Calculated properties

compound  symmetry  theory  bulk modulus [GPa]
cubic InIrHfMg  F-43m  GGA-PBEsol  148